Simulation summary

According to DFT-HSE06, nickel replacing copper in PtAgCu2 (No. 139) (substituted fraction x = 1/16) has a density of states within about 0.4 eV of the Fermi level of 0.239 states/eV per atom.
According to DFT-r2SCAN, AgCu9 (No. 83) has a density of states within about 0.4 eV of the Fermi level of 0.268 states/eV per atom.
According to DFT-r2SCAN, gallium replacing zinc in Co3ZnC (No. 166) (substituted fraction x = 1/7) (remark: doubtful: the cells may be in different spin or electronic states, so their differences needn't come from the stated change) has a density of states within about 0.4 eV of the Fermi level of 0.734 states/eV per atom, a spin polarisation near the Fermi level of -41.21 %, a net spin moment of the cell of 23.4 μB and a largest spin moment on one atom of 1.352 μB.
At the DFT (LDA) level, Ag8SbAs2 (C2/m) shows a density of states within about 0.4 eV of the Fermi level of 0.258 states/eV per atom.